With r²SCAN, we obtain for ordered MgLaLiSi1.5Ge0.5 in C2, monoclinic a mean distance between the lithium site and the 8 closest atoms of 2.871 angstrom.